crystal  symmetry  case  functional  remark  isotropic hyperfine constant a_iso of ¹³⁹La [MHz]  ¹³⁹La dipolar hyperfine term A_dip (A∥ = A_iso + 2A_dip) [MHz]
hexagonal La2O3  P-3m1  Ni on La's site, charge +1, spin 2, about Cs symmetry, nucleus: La with 7 O at 2.32 to 2.68 Å, 5.97 Å from the atom with the most spin  r2SCAN on HSE06 geometries  hardly checked against measurements for such a metal; a lower, rearranged state exists; the isotropic part lacks core polarization  1.16  6.90